Computed values

Within DFT (PBEsol), Cs2HgGeSe4 in I-42m is found to have an atomic volume of 31.6 Å³/atom. Within PET-OMat-S (machine-learned potential), TiRuFeAl in I4̄m2 is found to have an atomic volume of 13.3 Å³/atom.